At the transition-state theory with Eckart tunneling on PBE0-D3(BJ)//ωB97X-D3(BJ) level, the gas-phase protolysis Ni(CH2CHCH2)2 + CH3SH → Ni(CH2CHCH2)(CH3S) + CH3CHCH2 (remark: the same calculation in ωB97M-V missed its lab check on rates) shows a log₁₀ of the second-order rate constant (cm³ molecule⁻¹ s⁻¹) in the infinite-pressure limit at 100 °C of -16.5, a log₁₀ of the second-order rate constant (cm³ molecule⁻¹ s⁻¹) in the infinite-pressure limit at 200 °C of -16.0, a log₁₀ of the second-order rate constant (cm³ molecule⁻¹ s⁻¹) in the infinite-pressure limit at 300 °C of -15.7 and a log₁₀ of the second-order rate constant (cm³ molecule⁻¹ s⁻¹) in the infinite-pressure limit at 400 °C of -15.5. At the transition-state theory with Eckart tunneling on PBE0-D3(BJ)//ωB97X-D3(BJ) level, the gas-phase ligand exchange Ti(N(CH3)2)2Cl2 + Si2H6 → TiH(N(CH3)2)Cl2 + CH3N(CH3)SiH2SiH3 (remark: not checked against measurements) shows a log₁₀ of the second-order rate constant (cm³ molecule⁻¹ s⁻¹) in the infinite-pressure limit at 100 °C of -22.5, a log₁₀ of the second-order rate constant (cm³ molecule⁻¹ s⁻¹) in the infinite-pressure limit at 200 °C of -21.1, a log₁₀ of the second-order rate constant (cm³ molecule⁻¹ s⁻¹) in the infinite-pressure limit at 300 °C of -20.2 and a log₁₀ of the second-order rate constant (cm³ molecule⁻¹ s⁻¹) in the infinite-pressure limit at 400 °C of -19.5. At the transition-state theory with Eckart tunneling on CCSD(T)//ωB97X-D3(BJ) level, the protolytic cleavage of a ligand from Ti(CH₃)Cl₃ by (CH₃)₂NNH₂ yielding Ti(CH₃N(CH₃)NH)Cl₃ and CH₄ in the gas phase (remark: the same calculation in ωB97M-V missed its lab check on rates; its basis overbinds saddles with such heavy atoms, so the barrier is probably too low) shows a log₁₀ of the second-order rate constant (cm³ molecule⁻¹ s⁻¹) in the infinite-pressure limit at 100 °C of -20.0, a log₁₀ of the second-order rate constant (cm³ molecule⁻¹ s⁻¹) in the infinite-pressure limit at 200 °C of -19.2, a log₁₀ of the second-order rate constant (cm³ molecule⁻¹ s⁻¹) in the infinite-pressure limit at 300 °C of -18.6 and a log₁₀ of the second-order rate constant (cm³ molecule⁻¹ s⁻¹) in the infinite-pressure limit at 400 °C of -18.2. According to transition-state theory with Eckart tunneling on PBE0-D3(BJ)//ωB97X-D3(BJ), the reaction of TiClI₃ with HCl to form TiCl₂I₂ and HI in the gas phase (remark: the same calculation in ωB97M-V missed its lab check on rates) has a log₁₀ of the second-order rate constant (cm³ molecule⁻¹ s⁻¹) in the infinite-pressure limit at 100 °C of -18.7, a log₁₀ of the second-order rate constant (cm³ molecule⁻¹ s⁻¹) in the infinite-pressure limit at 200 °C of -17.4, a log₁₀ of the second-order rate constant (cm³ molecule⁻¹ s⁻¹) in the infinite-pressure limit at 300 °C of -16.5 and a log₁₀ of the second-order rate constant (cm³ molecule⁻¹ s⁻¹) in the infinite-pressure limit at 400 °C of -15.8. At the transition-state theory with Eckart tunneling on r²SCAN-D4//ωB97X-D3(BJ) level, gas-phase Si(CH₃)₃(N(CH₃)₂) + PH₃ ⟶ CH₃Si(CH₃)₂PH₂ + HN(CH₃)₂ (remark: the same calculation in ωB97M-V missed its lab check on rates) shows a log₁₀ of the second-order rate constant (cm³ molecule⁻¹ s⁻¹) in the infinite-pressure limit at 100 °C of -33.9, a log₁₀ of the second-order rate constant (cm³ molecule⁻¹ s⁻¹) in the infinite-pressure limit at 200 °C of -29.7, a log₁₀ of the second-order rate constant (cm³ molecule⁻¹ s⁻¹) in the infinite-pressure limit at 300 °C of -26.9 and a log₁₀ of the second-order rate constant (cm³ molecule⁻¹ s⁻¹) in the infinite-pressure limit at 400 °C of -25.0. At the transition-state theory with Eckart tunneling on PW6B95-D3(BJ)//ωB97X-D3(BJ) level, the gas-phase protolysis MoO2(acac)2 + H2O2 → MoO2(acac)(OOH) + Hacac (Hacac: acetylacetone (enol), acac: acetylacetonate) (remark: the same calculation in ωB97M-V missed its lab check on rates) shows a log₁₀ of the second-order rate constant (cm³ molecule⁻¹ s⁻¹) in the infinite-pressure limit at 100 °C of -15.6, a log₁₀ of the second-order rate constant (cm³ molecule⁻¹ s⁻¹) in the infinite-pressure limit at 200 °C of -15.4, a log₁₀ of the second-order rate constant (cm³ molecule⁻¹ s⁻¹) in the infinite-pressure limit at 300 °C of -15.3 and a log₁₀ of the second-order rate constant (cm³ molecule⁻¹ s⁻¹) in the infinite-pressure limit at 400 °C of -15.1. According to transition-state theory with Eckart tunneling on PBE0-D3(BJ)//ωB97X-D3(BJ), the gas-phase reaction SiH₂F₂ + SiH₄ ⟶ 2 SiH₃F (remark: not checked against measurements) has a log₁₀ of the second-order rate constant (cm³ molecule⁻¹ s⁻¹) in the infinite-pressure limit at 100 °C of -35.2, a log₁₀ of the second-order rate constant (cm³ molecule⁻¹ s⁻¹) in the infinite-pressure limit at 200 °C of -30.5, a log₁₀ of the second-order rate constant (cm³ molecule⁻¹ s⁻¹) in the infinite-pressure limit at 300 °C of -27.4 and a log₁₀ of the second-order rate constant (cm³ molecule⁻¹ s⁻¹) in the infinite-pressure limit at 400 °C of -25.1. According to transition-state theory with Eckart tunneling on PBE0-D3(BJ)//ωB97X-D3(BJ), NiCl₂(g) + CH₃C(O)OH(g) → Ni(CH₃C(O)O)Cl(g) + HCl(g) (remark: the same calculation in ωB97M-V missed its lab check on rates; overstated, as the saddle lies below the reactants) has a log₁₀ of the second-order rate constant (cm³ molecule⁻¹ s⁻¹) in the infinite-pressure limit at 100 °C of -9.8, a log₁₀ of the second-order rate constant (cm³ molecule⁻¹ s⁻¹) in the infinite-pressure limit at 200 °C of -10.1, a log₁₀ of the second-order rate constant (cm³ molecule⁻¹ s⁻¹) in the infinite-pressure limit at 300 °C of -10.5 and a log₁₀ of the second-order rate constant (cm³ molecule⁻¹ s⁻¹) in the infinite-pressure limit at 400 °C of -10.8.